Calculated properties

r2SCAN+rVV10 run on SrPtBi2 [P4/nmm] finished: heat of formation = -0.62 eV/atom